Within LDA, a neutral Ga antisite on the Mg site (Ga_{Mg}) (12-fold site) in hexagonal Mg6CuGa2 in P-62m, hexagonal (pure-element reservoirs, 27-atom supercell) is found to have an E_form of -0.2 eV.